{"formula": "amorphous InGaZnO4 of low density (5.24 g/cm³)", "case": "O atom (bonded to 1 In, 1 Ga and 1 Zn; 2.77 Å from the defect) at an O vacancy holding two H (charge +2; as one H on metal and a hydroxyl; the missing O was bonded to 2 Ga and 2 Zn; nearest metals Ga at 1.8 Å, Ga at 1.9 Å, Zn at 2.6 Å, Zn at 3.4 Å and Zn at 3.6 Å)", "xc": "r2SCAN meta-GGA", "remark": "such values missed their lab check; a learned potential made the glass; includes a lasting rearrangement of the glass", "quadrupole coupling C_Q of ¹⁷O [MHz]": 5.38, "field-gradient asymmetry η": 0.84}